DFT results

We ran r²SCAN + spin-orbit coupling on electrons in MgZn3W4O16 (P2) and found that its S at carrier concentration 1e+18 cm⁻³ and T = 300 K is -574 μV/K, its S at carrier concentration 1e+19 cm⁻³ and T = 300 K is -377 μV/K, its S at carrier concentration 1e+20 cm⁻³ and T = 300 K is -193 μV/K and its S at carrier concentration 1e+21 cm⁻³ and T = 300 K is -67 μV/K.

We ran r2SCAN on RuNbO₄ (I4₁md) and found that its centroid of the Ru-projected phonon DOS is 246 cm-1, its centroid of the Nb-projected phonon DOS is 217 cm-1 and its centroid of the O-projected phonon DOS is 457 cm-1.

We ran r2SCAN on Sc2Zr5O13 (R3) and found that its single-axis rms displacement u_rms (Sc, 0 K) is 0.043 angstrom, its single-axis rms displacement u_rms (Zr, 0 K) is 0.033 angstrom and its single-axis rms displacement u_rms (O, 0 K) is 0.054 angstrom.

We ran r²SCAN+rVV10 on KBi₂ (Fd3̄m) and found that its phonon free energy F_ph(50 K) is 10 meV/atom, its phonon free energy F_ph(100 K) is -1 meV/atom, its phonon free energy F_ph(200 K) is -40 meV/atom, its phonon free energy F_ph(298 K) is -91 meV/atom, its phonon free energy F_ph(600 K) is -293 meV/atom and its phonon free energy F_ph(1000 K) is -620 meV/atom.

When Mg4B6O12Se (I-43m) is calculated with r2SCAN (remark: without LO-TO splitting), the ω_max(Γ) is 1100 cm-1.

When p-type transport in rubidium germanium bromide (Pna2₁) is calculated with r²SCAN + spin-orbit coupling, the S at carrier concentration 1e+18 cm⁻³ and T = 600 K is 446 μV/K, the S at carrier concentration 1e+19 cm⁻³ and T = 600 K is 254 μV/K and the S at carrier concentration 1e+20 cm⁻³ and T = 600 K is 99 μV/K.

We ran r²SCAN+U on MnSnO₄ (I4̄m2) and found that its phonon free energy F_ph(50 K) is 72 meV/atom, its phonon free energy F_ph(100 K) is 70 meV/atom, its phonon free energy F_ph(200 K) is 63 meV/atom, its phonon free energy F_ph(298 K) is 48 meV/atom, its phonon free energy F_ph(600 K) is -32 meV/atom and its phonon free energy F_ph(1000 K) is -193 meV/atom.

When GeSi₂Se₆ (C2/c) is calculated with r²SCAN+rVV10 and r²SCAN, the frequency of the strongest IR mode is 412 cm-1, the highest infrared intensity among the vibrational modes is 516 km/mol, the IR intensity summed over all modes is 2865 km/mol and the highest polar LO phonon frequency is 474 cm-1.